perovskite YGaO₃ in Pnma, Cd_Y, substitution level 1/8 by PBEsol → substitutional energy 8.29 eV